{"compound": "CeVBr6", "space_group": "C2/m", "method": "r2SCAN+U+rVV10", "atomic volume [Å³ per atom]": 31}
{"compound": "La2YGa2", "space_group": "P4/mbm", "method": "r²SCAN", "atomic volume [Å³ per atom]": 29}
{"compound": "FrMnF4·2H2O", "space_group": "C2/c", "method": "r2SCAN+U", "atomic volume [Å³ per atom]": 13}
{"compound": "Ti3TaIr2", "space_group": "P4/mmm", "method": "r²SCAN", "atomic volume [Å³ per atom]": 16}
{"compound": "FrNiCoF6", "space_group": "Imma", "method": "r2SCAN+U", "atomic volume [Å³ per atom]": 15}
{"compound": "RaPdF4", "space_group": "Cmc21", "method": "r²SCAN", "atomic volume [Å³ per atom]": 17}
{"compound": "Tl3Cr2ZrSe6", "space_group": "C2/m", "method": "r2SCAN+rVV10", "atomic volume [Å³ per atom]": 24}
{"compound": "(H3O)Sc(H5O2)F5·2H2O", "space_group": "Pc", "method": "r2SCAN+rVV10", "atomic volume [Å³ per atom]": 9}
{"compound": "La2PtSn2", "space_group": "C2/m", "method": "r²SCAN", "atomic volume [Å³ per atom]": 28}
{"compound": "Sn3Ge2Te6", "space_group": "R-3m", "method": "r2SCAN+rVV10", "atomic volume [Å³ per atom]": 30}
{"compound": "CaIrPdSn2", "space_group": "P4/nmm", "method": "r²SCAN", "atomic volume [Å³ per atom]": 22}
{"compound": "BaPtBiAs", "space_group": "Cmcm", "method": "r2SCAN+rVV10", "atomic volume [Å³ per atom]": 27}
{"compound": "KSrI2Br", "space_group": "Cmcm", "method": "r2SCAN+rVV10", "atomic volume [Å³ per atom]": 40}
{"compound": "SrBeZr2N4", "space_group": "Cmcm", "method": "r²SCAN", "atomic volume [Å³ per atom]": 12}
{"compound": "Co7Pt", "space_group": "Fm-3m", "method": "r²SCAN", "atomic volume [Å³ per atom]": 12}
{"compound": "MgMnCu4Ga2", "space_group": "P4/mmm", "method": "r²SCAN", "atomic volume [Å³ per atom]": 13}